According to ωB97X-D3(BJ), gaseous MoCl5(SMe)⁻ (doublet, anion of: pentachloro(methanethiolato)molybdenum) has a highest Hirshfeld atomic spin density on any Cl atom of 0.07 and a Hirshfeld spin population on the methanethiolato ligand of -0.15.
According to r²SCAN-D4//ωB97X-D3(BJ), gaseous GaH(OiPr) (name: hydrido(isopropoxo)gallium) (remark: not checked against measurements) has a VIE of 7.81 eV, an adiabatic IP of 6.88 eV, an EA_vert of 0.87 eV, an EA (adiabatic) of 1.46 eV and an E(neutral) − E(anion) at the anion's equilibrium geometry of 1.86 eV.
According to harmonic transition-state theory on r²SCAN+rVV10//rev-vdW-DF2, the reaction CH3C* → CH3* + C* on Si-terminated hexagonal MoSi2(10-11) (remark: the same calculation in rev-vdW-DF2 missed its lab check on barriers) has a log₁₀ of the forward rate constant k_f (s⁻¹) at 200 °C of -7.8, a log₁₀ of the forward rate constant k_f (s⁻¹) at 300 °C of -4.1, a log₁₀ of the forward rate constant k_f (s⁻¹) at 400 °C of -1.6 and a log10 of the reverse reaction rate per site in s⁻¹ at unit coverages and 300 °C of -6.5.
At the DD-RSH-CAM level, substitutional tin on the sulfur site in rhombohedral MoS₂ (lattice site of multiplicity 3 and Wyckoff letter a, bonded to 3 Mo, bond lengths averaging 2.40 Å) shows a nearest-neighbour Sn–S distance, charge state +1 of 2.98 Å, an off-centre displacement of the Sn atom at charge +1 of 0.78 Å, a nearest-neighbour Sn–Mo distance, charge state 0 of 2.95 Å, an off-centre displacement of the Sn atom at charge 0 of 0.70 Å, a nearest-neighbour Sn–Mo distance, charge state -2 of 2.82 Å and an off-centre displacement of the Sn atom at charge -2 of 0.54 Å.
At the DFT-HSE06 level, Bi on Al's site in wurtzite AlN (space group P63mc) (neutral) shows a Bi self-force constant along the softest principal axis of 19.2 eV/Å², a Bi self-force constant in the principal direction of intermediate stiffness of 20.7 eV/Å² and an on-site force constant of Bi along the stiffest direction of 20.7 eV/Å².
At the r²SCAN+rVV10 level, the reaction O-H* + MoCl5 → O-MoCl4* + HCl on amorphous Al₂O₃ with 7.2 OH per 100 Å² of surface (1.11 nm² surface unit cell) (remark: one patch of a glass that a learned potential made; other bonds change too; the slab has a lower form) shows a H–Cl separation at the saddle point for the bond that forms of 1.51 Å, a Mo–O separation at the saddle point for the bond that forms of 1.85 Å, an O–H separation at the saddle point for the bond that breaks of 1.28 Å and a lower limit of the transition-state imaginary frequency of 887 cm^-1.
According to r²SCAN + a Boltzmann size-effect model, LiRhAl₂ intermetallic (space group No. 225) ((110) single crystal, transport along [11̄0], fully diffuse surface scattering (p = 0)) (remark: not checked against measurements; its bulk resistivity comes from a calculation that missed its lab check) has a ρ_film (5 nm, 295 K) of 14.6 uOhm cm, a ρ_film (10 nm, 295 K) of 11.7 uOhm cm and a ρ_film (20 nm, 295 K) of 10.1 uOhm cm.
At the ωB97M-V/SMD//B3LYP-D4 level, the second transition state in the aqueous cleavage of the Al-O bond of AlF2(H2O)-OAl(OH)2(H2O) (a cluster model of Al2O3) by HF (3 further explicit waters, etchant at 1 mol/L, a path on which the metal first binds the new group; at this point: Al-O breaks) shows an Al-O Wiberg bond order (bond to the leaving group) of 0.11, an intrinsic atomic orbital partial charge on the central aluminum atom of 1.57 e and a charge of the departing O atom in the intrinsic atomic orbital basis of -0.92 e.
At the RPBE at r²SCAN's lattice level, a carbon interstitial in monoclinic HfO₂ (space group No. 14) (charge +4, C1 symmetry, local vibrational mode: the 3rd highest of 4) (remark: its lab check passed, but had no case like this; the structure may be metastable in r2SCAN) shows a mode frequency (harmonic) of 954 cm^-1.
According to r²SCAN+rVV10, AlN (wurtzite), Ca content 8.33% and Si content 8.33% of cation sites ((0001) thin film, +3% epitaxial strain, one Al₄₀Ca₄Si₄N₄₈ SQS supercell, lowest unconstrained path found for ferroelectric switching of 48 f.u.) (remark: not checked against measurements) has a transition-state energy for polarization switching, relative to the initial polar state of 69.0 meV per formula unit.
At the r²SCAN+rVV10 level, one H2O molecule in amorphous Si₃₆N₂₂C₂₈H₅₄ (SiCN:H, [H] = 39 at.%) (site of lowest insertion energy in one supercell, nearest atom of the unperturbed glass 2.17 Å from its center, tightest contact H–N 1.88 Å, thermal motion neglected) (remark: the glass is a bond-switching model; for the intact gas, which may also react with the glass) shows a guest harm. vib. freq. (highest, glass fixed) of 3810 cm^-1, a harmonic vibrational frequency of the guest's 2nd highest mode with the glass atoms frozen of 3290 cm^-1, a 3rd highest harmonic frequency of the guest (host atoms fixed) of 1600 cm^-1, a 4th highest harmonic eigenfrequency of the guest with the glass immobilised of 730 cm^-1, a 5th highest harmonic eigenfrequency of the guest with the glass immobilised of 520 cm^-1 and a 6th highest harmonic eigenfrequency of the guest with the glass immobilised of 260 cm^-1.
According to PBEsol ΔSCF on HSE06 geometries, an O atom (bonded to 2 Si at 1.61 Å with an angle of 127°; 6.2 Å into the amorphous SiO2 from the interface) in a stack of amorphous SiO2 on β-Ga2O3(010) (remark: atoms' shifts narrowly missed their lab check; one small model of the interface; includes this model's interface dipole) has an O 1s BE shift vs. the mean BE inside β-Ga₂O₃ of 0.76 eV, an initial-state part of the O 1s shift (relative to the mean line inside the β-Ga2O3) of -0.78 eV and a final-state (screening) part of the O 1s shift (relative to the mean line inside the β-Ga2O3) of 1.54 eV.
At the DFT-r2SCAN level, V_O defect in amorphous In-Ga-Zn oxide, In/Ga/Zn = 3/1/2 (mean for O sites in Ga2Zn1 coordination) (remark: a learned potential made the glass; not checked against measurements) shows an energy referenced to the average over O sites, charge +2 of 0.10 eV.
According to harmonic transition-state theory on optB88-vdW//rev-vdW-DF2, the reaction Ti(Cp)* → Ti* + (Cp)* on Al-terminated γ-TiAl(110) (remark: the same calculation in rev-vdW-DF2 missed its lab check on barriers) has a log₁₀ of the forward rate constant k_f (s⁻¹) at 200 °C of -12.3, a log₁₀ of the forward rate constant k_f (s⁻¹) at 300 °C of -7.9, a log₁₀ of the forward rate constant k_f (s⁻¹) at 400 °C of -4.8 and a log10 of the reverse reaction rate per site in s⁻¹ at unit coverages and 300 °C of 9.8.
According to harmonic transition-state theory on rev-vdW-DF2, CH₃CH₂C* → CH₃CHC* + H* on Rh(111) (remark: this method missed its lab check on barriers) has a log₁₀ of the forward rate constant k_f (s⁻¹) at 200 °C of 6.1, a log₁₀ of the forward rate constant k_f (s⁻¹) at 300 °C of 7.3, a log₁₀ of the forward rate constant k_f (s⁻¹) at 400 °C of 8.1 and a log10 of the reverse reaction rate per site in s⁻¹ at unit coverages and 300 °C of 7.3.
According to r²SCAN+rVV10, a vacuum-separated Hf₀.₅Zr₀.₅O₂ (001) slab containing 8 cation layers and constructed from the monoclinic structure (space group P21/c) (interleaved Hf and Zr atomic planes, adsorbate-free) (remark: not checked against measurements) has a cation interlayer distance d_7,8, counted from the higher-vacuum-level face of 2.640 Å.
According to HSE06 on r²SCAN geometries, an O atom (bonded to 1 Ga and 2 Zn; 3.81 Å from the defect) at interstitial H (charge +1; as a hydroxyl; nearest metals Ga at 2.4 Å, Zn at 2.6 Å, Zn at 2.7 Å, Zn at 2.8 Å and Ga at 3.2 Å) in amorphous indium gallium zinc oxide with an atomic ratio of In:Ga:Zn = 1:3:6 (remark: such values missed their lab check; a learned potential made the glass) has a ¹⁷O QCC (C_Q) of 2.59 MHz.
At the DFT-HSE06 level, Ag on Si's site in β-Si3N4 (space group P63/m) (net spin 1 μB at charge -2 and 0 μB at charge -3) (remark: such values missed their lab check) shows a reorganisation energy λ for q = -2, starting at the q = -3 equilibrium geometry of 0.68 eV, a Huang–Rhys factor for lattice relaxation after the charge-state change -3 → -2, evaluated in charge state -2 of 15, a ħω_eff, charge state q = -2, along the -2/-3 configuration coordinate of 35 meV, a reorganisation energy λ for q = -3, starting at the q = -2 equilibrium geometry of 0.64 eV, a Huang–Rhys factor for lattice relaxation after the charge-state change -2 → -3, evaluated in charge state -3 of 16 and a ħω_eff, charge state q = -3, along the -2/-3 configuration coordinate of 31 meV.
According to DD-PBE0 on HSE06 geometries, interstitial Zr in diamond cubic Si (space group Fd-3m) (charge +2, spin 1, about C3v symmetry, nucleus: Zr with 10 Si at 2.52 to 2.85 Å, part of the defect and with the most spin) (remark: hardly checked against measurements for such a metal; the orbital term is left out, and may be large; the isotropic part lacks core polarization) has a ⁹¹Zr dipolar hyperfine term T (A∥ = a_iso + 2T) of 2.69 MHz.
According to PBEsol ΔSCF on r²SCAN+rVV10 geometries, a C atom (bonded to 3 H and C; C-C 1.53 Å) of gaseous 2,2,6,6-tetramethyl-3,5-heptanedione (enol) (Hthd) (gas phase, single molecule) has a C 1s XPS binding energy on the vacuum scale with single-line experimental calibration of 290.18 eV and a ΔBE(C 1s) vs. gas-phase CH₄ (reference C bonded to 4 H) of -0.66 eV.
According to DFT-r2SCAN, an O atom (bonded to 1 In, 1 Ga and 1 Zn; 3.04 Å from the defect) at interstitial H (charge -1; as a hydroxyl; nearest metals Zn at 2.3 Å, Ga at 2.5 Å, Zn at 2.8 Å, Ga at 2.9 Å and Ga at 3.2 Å) in amorphous form of InGaZnO₄ (remark: such values missed their lab check; a learned potential made the glass; it may ionize in a larger cell; metals trap two of the electrons, and in HSE06 such forms are almost never as stable as charge +1; includes a lasting rearrangement of the glass) has a ¹⁷O QCC (C_Q) of 5.39 MHz and an electric field gradient asymmetry parameter of 0.48.
At the B3LYP-D4/C-PCM level, ethylenediamine-promoted aqueous Si-Si hydrolysis in Si(SiH₃)₂(OH)-SiH₃ (Si cluster model) (associative pathway, 3 additional explicit waters, etchant concentration 1 mol/L) (remark: this method missed its lab check) shows an increase in Gibbs energy at 25 °C across the pair of points setting the barrier in ωB97M-V of 51.5 kJ mol⁻¹.
According to r²SCAN+rVV10 on r²SCAN geometries, an extra Ca atom in organosilicate glass (SiCOH) with one methyl group to each Si (charge 0, mean over cells' lowest sites) (remark: not checked against measurements; the glass is a bond-switching model) has a solution energy with respect to elemental bulk Ca of -0.13 eV and a solution energy relative to an isolated Ca atom of -2.37 eV.
According to r²SCAN+rVV10, acetylacetone (enol) adsorbed on bare monoclinic WO3(001) (coverage 0.92 × 10¹⁴ cm⁻², molecular state) has a d_min(O_ads-W_surf) of 2.27 Å, a largest O-H bond length change upon adsorption of -0.049 Å, a largest C-O bond length change upon adsorption of 0.018 Å and a largest change in C-C bond length on adsorption of -0.013 Å.